First-principles data

Si dangling bond (backed by two Si and one Ge) with added NH2 near the interface of SiO2 on Si0.5Ge0.5(001) strained to Si, in the Si0.5Ge0.5, 0.8 Å away from interface 2 | r²SCAN (remark: one site in one model; the site was built around H, so may be tight; a lower structure may be missing; its depth differs with its charge; not checked against measurements) | NH2-radical binding energy (bound if >0), q = 0 before and after binding: 3.49 eV | energy released on binding a free NH2 radical, E_F at the VBM of Si0.5Ge0.5: 3.49 eV | binding energy (positive if bound) relative to a free NH2 radical, Fermi level at mid-gap of Si0.5Ge0.5: 3.48 eV | energy released on binding a free NH2 radical, E_F at the CBM of Si0.5Ge0.5: 3.27 eV
Si dangling bond (backed by one Ge, one O and one Si) with added NH2 near the interface of HfO2/SiO2 on Si0.5Ge0.5(001) strained to Si, Si0.5Ge0.5 side, 0.6 Å from interface 1, i.e. the upper (001) face of Si0.5Ge0.5 meeting SiO2 | r²SCAN (remark: one site in one model; the site was built around H, so may be tight; a lower structure may be missing; not checked against measurements) | NH2-radical binding energy (bound if >0), q = 0 before and after binding: 3.95 eV | energy released on binding a free NH2 radical, E_F at the VBM of Si0.5Ge0.5: 3.95 eV | binding energy (positive if bound) relative to a free NH2 radical, Fermi level at mid-gap of Si0.5Ge0.5: 3.95 eV | energy released on binding a free NH2 radical, E_F at the CBM of Si0.5Ge0.5: 3.95 eV
near-interface Ga dangling bond (N3 backbonds) + NH2, SiO2 on polar GaN, 0.6 Å deep in GaN, interface 1, Ga-face (0001) GaN/SiO2 | HSE06 (remark: one site in one model; the site was built around H, so may be tight; a lower structure may be missing; the passivant also bonds to other atoms; its depth differs with its charge; not checked against measurements) | NH2-radical binding energy (bound if >0), q = +1 before and after binding: 1.01 eV | NH2-radical binding energy (bound if >0), q = 0 before and after binding: 3.73 eV | energy released on binding a free NH2 radical, E_F at the VBM of GaN: 2.13 eV | binding energy (positive if bound) relative to a free NH2 radical, Fermi level at mid-gap of GaN: 2.41 eV | energy released on binding a free NH2 radical, E_F at the CBM of GaN: 3.73 eV